Q: What does r²SCAN give for Sr3CaPd (space group C2/m, no. 12)?
A: The resistivity–mean free path product along the worst axis is 53.6 ×10⁻¹⁶ Ω m².